Calculated properties

Task: estimate the DD-RSH-CAM result for interstitial F in MgAl2O4 spinel.
Answer: d_min(F–Mg), q = -1 1.75 Å

Q: What does DD-RSH-CAM give for interstitial F in MgO (magnesium oxide) (remark: the guest may have taken a host atom's site; this charge state isn't settled)?
A: The d_min(F–Mg), q = +2 is 2.10 Å.